Computed values

gas-phase reaction CdH2 → CdH + H | PBE0-D3(BJ) | d(Cd-H) to the leaving ligand in the reactant 1.678 angstrom | total Wiberg-Mayer bond order to the leaving ligand 0.51 | relaxed stretching force constant of the bond being broken 196 N/m | QTAIM charge of the leaving ligand in the reactant -0.33 e | bond snapping energy (electronic, unrelaxed fragments) 306 kJ mol⁻¹